r2SCAN+rVV10 run on bare Rh(111), F atom (bonded to 3 Rh of the surface; one of 2 alike) of reacted XeF2 (split into Xe (on Rh) and 2 × F (on Rh)), coverage 1.01 per nm² (remark: other products may be lower) finished: length of the shortest bond from fluorine to surface rhodium = 2.22 Å, longest F–Rh bond length to the surface = 2.24 Å, height z (z = 0 at the top heavy atom of the adsorbate-free surface) = 1.6 Å